Calculated properties

GaAs, H–O complex (H_i–O_As), charge +2, atom: As with 4 Ga at 2.40 to 2.51 Å, 3.0 Å from the defect by DFT (r2SCAN) => net Bader charge on As in the ground state -0.68 e, defect-induced change in the Bader charge on arsenic -0.01 e